{"formula": "GeN⁺ → Ge⁺ + N in the gas phase", "case": "parent molecule: germanium mononitride", "xc": "ωB97M-V//ωB97X-D3(BJ)", "remark": "not checked against measurements", "energy of dissociation at 0 K [eV]": 1.93}